{"formula": "Ba₄Mg₂B₃C₉O₁₅N₉", "sg": "#146", "xc": "HSE06", "heat of formation [eV per atom]": -1.63}